Computed values

| crystal | space group | case | method | remark | result |
|---|---|---|---|---|---|
| amorphous In-Ga-Zn oxide (In:Ga:Zn = 2:1:1) | - | O atom (neighbours Zn at 1.85 Å (which has 4 O), Zn at 1.97 Å (4 O), In at 2.19 Å (5 O), Zn at 2.28 Å (5 O); 2.81 Å from the defect) at an O vacancy with one H 2.2 Å away (charge -1; as H on metal; the missing O was bonded to 1 In and 2 Ga; the metals nearest to the vacant site are Ga at 1.0 Å, Ga at 1.8 Å, In at 2.7 Å, In at 3.0 Å and Zn at 3.4 Å) | r²SCAN | not checked against measurements; a learned potential made the glass; metals trap two of the electrons, and in HSE06 such forms are almost never as stable as charge +1; without the cell's charged background, about 0.2 eV higher per unit of positive charge; with the core hole its sign may differ | O 1s binding energy shift in the initial-state approximation, relative to the O mean in the pristine film -0.13 eV; initial-state contribution to the O 1s binding energy shift, referenced to the same atom with no defect present -0.80 eV |
| SiH3SiH2 on Ru/Si-terminated CsCl-type RuSi(110) precovered with 7.2 Cl atoms per square nanometre | - | slab area 0.97 × 10⁻¹⁴ cm² per cell | optB88-vdW//rev-vdW-DF2 | the same calculation in rev-vdW-DF2 missed its lab check on clean surfaces; the surface itself rearranges; an adsorbate has partly split | formation energy ΔE_f with respect to gaseous SiH4 and H2 -1.07 eV |
| bare anatase TiO2(001) | - | etch step CCl4(g) → CCl3 (near the surface, with no covalent bond to it) + Cl (on 1 Ti), with the surface's Ti-O and Ti-O parted, where the CCl3 is held as a cation (CCl4 breaking its C-Cl bond), 1.28 nm² cell | transition-state theory on RPBE//r²SCAN+rVV10 | not checked against measurements; the saddle may be that of another motion; the surface is metastable, as it has a lower form | common logarithm of the reaction frequency per free site in s⁻¹ at 25 °C, gas supplied at 1 Torr -13.3; common logarithm of the reaction frequency per free site in s⁻¹ at 250 °C, gas supplied at 1 Torr -6.6; common logarithm of the reaction frequency per free site in s⁻¹ at 600 °C, gas supplied at 1 Torr -3.0 |
| wurtzite GaN | P6_3mc | O substitutional on N neighboring a Li substitutional on Ga, spin-polarized, total moment 2 μB at charge state +1 and 1 μB at charge state 0 | HSE06 | such energies were too low in their lab check | vertical emission energy for recombination of a conduction band electron with the defect in charge state +1 2.40 eV; vertical photoionisation energy for hole release from charge state +1 0.81 eV |
| gaseous AlMe2(iPr-amd)⁻ | - | doublet, anion of: (N,N'-diisopropylacetamidinato)dimethylaluminium | ωB97X-D3(BJ) | the ion is at best metastable | stockholder (Hirshfeld) charge on Al 0.46 e; Hirshfeld charge on each CH3 ligand -0.32 e; Hirshfeld charge of the N,N'-diisopropylacetamidinate ligand -0.82 e; integrated spin density on the Al atom (Hirshfeld partitioning) 0.04; Hirshfeld fragment spin population per methyl ligand 0; Hirshfeld spin population on the N,N'-diisopropylacetamidinato ligand 0.95 |
| added oxygen atom in amorphous Ti35Si22N43 | - | one amorphous cell, bottleneck saddle of the minimum-barrier percolation path, Si 1.84 Å, Si 1.85 Å, Ti 2.09 Å nearby, zero-point energy excluded | r²SCAN | not checked against measurements; a most stable site has a host atom moved to another place, and a lower one may have been missed; for H in metallic glasses such barriers are mostly above the measured ones; a learned potential made the glass | energy barrier to diffusion E_diff 2.70 eV |
| atomic F adsorbed on Al/Rh-terminated RhAl(110) precovered with 15.8 Al per nm² | - | 1.01 nm² cell | rev-vdW-DF2 | the surface itself rearranges | Bader charge on the adsorbate (net) -0.89 e; ΔWF on adsorption 0.65 eV; highest harmonic vibrational frequency of the adsorbate 581 1/cm |
| reaction Co(acac)2(g) + 5 SiH2Cl2(g) → CoSi2(s) + 3 SiCl2(g) + 3 C2H2(g) + 4 CO(g) + 7 H2(g) + 4 HCl(g) | - | acac: acetylacetonate | optB88-vdW//rev-vdW-DF2 | this method missed its lab check, putting depositions too far uphill | ZPE-uncorrected reaction energy (electronic energies only) 18.86 eV; ΔG at 200 °C with each gas at 1 bar 7.04 eV; ΔG at 300 °C with each gas at 1 bar 4.94 eV; ΔG at 400 °C with each gas at 1 bar 2.82 eV |